Computed values

- Si4GeC3 (space group P-43m): SCAN energy of mixing from SiGe and SiC in the F-43m structure 419.4 meV/atom